Calculated properties

With HSE06, we obtain for rhombohedral In7PAs6 (R3m) an E_f of -0.36 eV atom⁻¹.
With r²SCAN, we obtain for cubic PbSe2 (Fd-3m) an E_f of -0.11 eV atom⁻¹.
Calculations on HfCuAg3Zn (R3m) with r²SCAN yield an E_f of 0.15 eV atom⁻¹.
Calculations on Ca6MgCd3Al2 (I4mm) with GGA-PBEsol yield an E_f of -0.26 eV atom⁻¹.
Calculations on monoclinic Ag2CdSnSTe3 (Cm) with vdW-DF2 yield an E_f of -0.27 eV atom⁻¹.
With GGA-PBEsol, we obtain for orthorhombic GaAl3P3N (Amm2) an E_f of -0.49 eV atom⁻¹.
With SevenNet-l3i5 (machine-learned potential), we obtain for tetragonal Ba2Cd4P2SbAs (I4mm) an E_f of -0.51 eV atom⁻¹.
With GGA-PBEsol, we obtain for rhombohedral Ga7NP3As3 (R3m) an E_f of -0.26 eV atom⁻¹.